DFT results

compound  functional  remark  B interstitial migration barrier along [001] [eV]  B interstitial migration barrier along [1-30] [eV]
B diffusion along the Σ5 (310)[001] symmetric tilt grain boundary in fcc Ir  DFT (r2SCAN)  this method missed its lab check  1.07  1.02